Simulation summary

When GaAl2As3 in P3m1 (on the lattice of GaAl2P3) is calculated with GLLB-SC, the calculated lowest direct bandgap is 2.675 eV.